First-principles data

| Compound | Space group | System | Method | Result |
|---|---|---|---|---|
| tungsten disulphide (WS2) | - | 2D sheet | HSE06@PBE | calculated direct band gap 2.493 eV |
| tetragonal Ba2TiSnO6 | #123 | - | r2SCAN | a-axis length 5.744 Å; lattice constant c 4.079 Å; mass per unit volume 6.630 g/cc; mean distance to the closest neighbouring atom 2.176 Å; minimum distance from O to its nearest neighbors 1.980 Å; longest center-to-vertex distance in the O coordination polyhedron 2.082 Å |
| tetragonal stannic oxide (SnO2) | #87 | +1.6% [001] uniaxial strain | vdW-DF-cx | E_strained − E_unstrained 2.641 meV per atom; σ_uniaxial (tensile > 0) 3.374 GPa |
| Ti3C2Si | P63/mmc | - | LDA | density of states N(E) averaged over approximately EF ± 0.4 eV 0.314 states/eV per atom |